First-principles data

Compound	Symmetry	Functional	Magnitude of the Sc quadrupole coupling constant [MHz]	Highest Sc NQR frequency [MHz]
K₂Sc₂PuS₆	No. 12	r2SCAN+rVV10	2.55	0.527